Crystal & System & Functional & Remark & NQCC C_Q for ¹⁷O [MHz] \\
\hline
amorphous InGaZnO$_{4}$ with a low mass density of 4.75 g cm⁻³ & O atom (bonded to 1 In, 1 Ga and 1 Zn at 1.82 to 2.10 Å) (the higher in coupling of 2 such), no defects, quench #8 & HSE06 on r2SCAN geometries & such values missed their lab check; a learned potential made the glass & 6.05 \\